{"formula": "cadmium beryllium telluride Cd₄BeTe₅", "sg": "I4̄", "xc": "HSEsol, of the electrons alone, at long wavelengths", "birefringence": 0.012, "refractive index": 2.690}
{"formula": "Cu6MnTaSe8", "sg": "F-43m", "xc": "DFT-HSE06", "calculated band gap [eV]": 0.57}